DFT results

With PBEsol, we obtain for TiCuPt3Al (Amm2) (on the lattice of TiCuAg3Al) a density of states within about 0.2 eV of the Fermi energy of 0.595 states/eV per atom.
With HSEsol, we obtain for α-ThSi2-type lanthanum disilicide (I4_1/amd, No. 141) a density of states within about 0.2 eV of the Fermi energy of 0.380 states/eV per atom.
With WC, we obtain for Rb3CrTe4 (I-43m, No. 217) a density of states within about 0.2 eV of the Fermi energy of 0.572 states/eV per atom, a spin polarisation of the electronic states near the Fermi level of 98.39 % and a highest spin magnetic moment among all atomic sites of 1.889 Bohr magnetons.
Calculations on Pt6GeSi2 (Fmmm) (+1.6% biaxial strain in the (001) plane) with rSCAN yield a density of states within about 0.2 eV of the Fermi energy of 0.249 states/eV per atom.
With PBEsol, we obtain for LaZnAl (P63mc) a density of states within about 0.2 eV of the Fermi energy of 0.269 states/eV per atom.
With r2SCAN, we obtain for Hf5W4 (I4/mmm, No. 139) a density of states within about 0.2 eV of the Fermi energy of 1.113 states/eV per atom.
Calculations on Mn3Fe3Co2Ni2 (P4mm, No. 99) with BEEF-vdW (remark: doubtful) yield a density of states within about 0.2 eV of the Fermi energy of 1.264 states/eV per atom, a spin polarisation of the electronic states near the Fermi level of 0.57 % and a highest spin magnetic moment among all atomic sites of 2.625 Bohr magnetons.
Calculations on Lu3As2Se (P-3m1, No. 164) with MS-B86bl (remark: doubtful: the cell isn't fully relaxed) yield a density of states within about 0.2 eV of the Fermi energy of 0.233 states/eV per atom.
Calculations on MoCu5 (P-62m, No. 189) (on the lattice of MoNi5) with LDA yield a density of states within about 0.2 eV of the Fermi energy of 0.424 states/eV per atom.
Calculations on BaSrRu2O6 (P3m1, No. 156) with MS-B86bl yield a density of states within about 0.2 eV of the Fermi energy of 0.689 states/eV per atom.
Calculations on RuPtNi2Ge2 (P4mm, No. 99) with SCAN+rVV10 yield a density of states within about 0.2 eV of the Fermi energy of 0.754 states/eV per atom, a spin polarisation of the electronic states near the Fermi level of -51.18 % and a highest spin magnetic moment among all atomic sites of 0.856 Bohr magnetons.
Calculations on RhCu4Al5 (C2/m, No. 12) (+4.5% biaxial strain in the (010) plane, other dimensions held) with r2SCAN+rVV10 yield a density of states within about 0.2 eV of the Fermi energy of 0.287 states/eV per atom, a strain energy of 51.29 meV atom⁻¹ and an average in-plane stress (tensile positive) of 11.72 GPa.
With r2SCAN, we obtain for HfZrCdC (Amm2) a density of states within about 0.2 eV of the Fermi energy of 0.334 states/eV per atom.
Calculations on monoclinic Pt3Si with HSE06 yield a density of states within about 0.2 eV of the Fermi energy of 0.140 states/eV per atom.
With r2SCAN, we obtain for Nb5WCo4 (P4/mmm, No. 123) (+1.5% uniaxial strain along [001], other dimensions held) a density of states within about 0.2 eV of the Fermi energy of 1.112 states/eV per atom, a strain energy of 3.657 meV atom⁻¹ and an axial stress under uniaxial loading (tensile positive) of 4.952 GPa.
With PBEsol, we obtain for Zn3CuS4 (P-43m) (remark: doubtful: the average over energy may be far from the value at the Fermi level itself, and can even change the other way) a density of states within about 0.2 eV of the Fermi energy of 0.596 states/eV per atom.
With HSE06, we obtain for Ba4AgP (P2/m, No. 10) a density of states within about 0.2 eV of the Fermi energy of 0.556 states/eV per atom.
With PBEsol, we obtain for RuCuAl4 (C2/m, No. 12) (+3% uniaxial strain along [100]) a density of states within about 0.2 eV of the Fermi energy of 0.241 states/eV per atom, a strain energy of 5.900 meV atom⁻¹ and an axial stress under uniaxial loading (tensile positive) of 4.183 GPa.
With TM, we obtain for UAl3 (Pm-3m) (+2.25% uniaxial strain along [001], other dimensions held) (remark: not the ground state) a density of states within about 0.2 eV of the Fermi energy of 0.964 states/eV per atom, a spin polarisation of the electronic states near the Fermi level of 53.49 %, a highest spin magnetic moment among all atomic sites of 2.101 Bohr magnetons, a strain energy of 4.278 meV atom⁻¹ and an axial stress under uniaxial loading (tensile positive) of 3.378 GPa.
With r2SCAN-L, we obtain for MgLaPd2 (R-3m, No. 166) a density of states within about 0.2 eV of the Fermi energy of 0.452 states/eV per atom and an average electron speed at the Fermi level of 5.220 10⁵ m/s.
Calculations on IrPt (I4_1/amd, No. 141) (on the lattice of IrCo) with OFR2 yield a density of states within about 0.2 eV of the Fermi energy of 0.825 states/eV per atom and an average electron speed at the Fermi level of 5.926 10⁵ m/s.
Calculations on BaRh3Sn2 (P6/mmm, No. 191) (-1% biaxial strain in the (11-20) plane) with LDA yield a density of states within about 0.2 eV of the Fermi energy of 0.359 states/eV per atom.
With WC, we obtain for RbAg3Br6 (Cmmm, No. 65) (on the lattice of RbAg3Cl6) a density of states within about 0.2 eV of the Fermi energy of 0.324 states/eV per atom.
With PBEsol, we obtain for AuSn4InSb4 (P2, No. 3) (-1.5% uniaxial strain along [001]) (remark: doubtful) a density of states within about 0.2 eV of the Fermi energy of 0.490 states/eV per atom.